Computed values

Compound  Theory  Remark  Result
Al(CH3CH(CH2)CH3)I2 adsorbed on Al/Cu-terminated θ-CuAl2(101)  rev-vdW-DF2  some starts fell apart, so it may be short-lived  shortest Al-Cu distance (adsorbate Al, surface Cu) 2.37 Å; shortest I-Al distance (adsorbate I, surface Al) 2.71 Å; Al–C bond length in the adsorbate 1.98 Å; largest C-C bond length inside the adsorbate 1.54 Å; longest Al-I bond length in the adsorbate 2.89 Å
AlClI3 adsorbate on Al/Cu-terminated η2-CuAl(001) slab (axes b < c < a)  rev-vdW-DF2  -  shortest Al-Cu distance (adsorbate Al, surface Cu) 2.33 Å; shortest bond between an Al atom of the adsorbate and an Al atom of the surface 3.08 Å; shortest Cl-Al distance (adsorbate Cl, surface Al) 2.31 Å; shortest I-Al distance (adsorbate I, surface Al) 2.70 Å; Al–Cl bond length in the adsorbate 2.52 Å; longest Al-I bond length in the adsorbate 3.00 Å